DFT results

crystal, symmetry, system, theory, result
ordered Al₀.₅Ga₀.₅N, #156, -, DFT (PBE), volume 11 Å³/atom
Co₃Mn₂S₂, #166, -4.5% biaxial strain in the (0001) plane, DFT-LDA, magnetization M 1.0 Bohr magnetons per atom